Calculated properties

1. beta-NaFeO2-type LiGaS2: r2SCAN+rVV10 density 2.95 g/cm³, energy above competing phases -97 meV/atom, cohesive energy 3.89 eV/atom [observed: density = 2.94 g/cm³ (calculated X-ray density)]